DFT results

r2SCAN+U run on CrSnIrO6 (P42nm) finished: electron effective mass = 1.40 m_e
r²SCAN run on Mn2CoGaC (P4/mmm, no. 123) finished: volume = 11.8 Å³/atom
r2SCAN+rVV10 shifted to the HSE06 gap run on Ba4BiAsO (I4mm, no. 107) finished: refractive index at 589 nm (across c) = 3.33, refractive index at 589 nm (along c) = 3.73
r²SCAN run on fluorite-type NbH2 finished: elastic constant (C11) = 284 GPa, elastic constant (C12) = 139 GPa, elastic constant (C44) = 89.5 GPa
r²SCAN run on kyawthuite (BiSbO4) (C2/c) finished: gap slope with pressure = 12.8 meV/GPa, theoretical gap slope with log volume = -1.53 eV, theoretical least direct gap slope with log volume = -1.52 eV, hydrostatic bulk modulus = 119 GPa
r²SCAN run on LaRuC2 (Amm2) finished: electrons per atom (filled shells, C 2p) = 3.1, band centre from the Fermi level (filled shells, C 2p) = -5.08 eV
r²SCAN run on Ta2MnAl3 (P63/mmc, no. 194) finished: mean Bader basin volume (Ta) = 18.2 Å³, mean Bader basin volume (Mn) = 18.6 Å³, mean Bader basin volume (Al) = 11.4 Å³
r²SCAN run on CoAuSn2 (P-3m1, no. 164) finished: volume = 19.4 Å³/atom
r2SCAN shifted to the HSE06 gap run on Ta2Ni3S8 (Pbam, no. 55) finished: refractive index at 589 nm (along a) = 3.40, refractive index at 589 nm (along b) = 3.12, refractive index at 589 nm (along c) = 3.87
r²SCAN run on Co4PdAl5 (P4/mmm, no. 123) finished: elastic constant (C11) = 284 GPa, elastic constant (C12) = 116 GPa, elastic constant (C13) = 131 GPa, elastic constant (C33) = 266 GPa, elastic constant (C44) = 137 GPa, elastic constant (C66) = 137 GPa
r2SCAN+rVV10 run on La4SbAsSe2 (P2/m, no. 10) finished: electrons per atom (filled shells, La 5d) = 2.0, electrons per atom (filled shells, La 4f) = 0.2, band centre from the Fermi level (filled shells, La 4f) = -2.19 eV, electrons per atom (filled shells, Sb 5s) = 1.4, band centre from the Fermi level (filled shells, Sb 5s) = -9.25 eV, electrons per atom (filled shells, Sb 5p) = 3.6
r2SCAN+U run on Rb2CeNpO6 (Fm-3m) finished: nearest neighbours (Np–O) = 2.08 Å, nearest neighbours (Ce–O) = 2.26 Å, nearest neighbours (Rb–O) = 3.07 Å
r2SCAN+rVV10 shifted to the HSE06 gap run on NaPbNpBr6 (P-31c, no. 163) finished: refractive index at long wavelengths = 1.87, electronic permittivity = 3.49, refractive index at 589 nm = 1.91, birefringence at long wavelengths = 0.019, birefringence at 589 nm = 0.018, Abbe number = 29
r²SCAN run on Ca2AgGa6Sn (P-4m2, no. 115) finished: electrons per atom (filled shells, Ag 4d) = 9.8, band centre from the Fermi level (filled shells, Ag 4d) = -5.43 eV, electrons per atom (filled shells, Ga 4s) = 1.1, band centre from the Fermi level (filled shells, Ga 4s) = -6.98 eV, electrons per atom (filled shells, Ga 4p) = 2.4, band centre from the Fermi level (filled shells, Ga 4p) = -3.60 eV
r²SCAN run on MgInVS4 (Imma, no. 74) finished: mean Bader charge (Mg) = 1.68 e, mean Bader charge (In) = 1.47 e, mean Bader charge (V) = 1.60 e, mean Bader charge (S) = -1.19 e
r2SCAN+U run on Bi2MnF12 (P1, no. 1) finished: hole mass (at 27° from [1−1−1]) = 9.3 m_e, hole mass (along [01−1]) = 14 m_e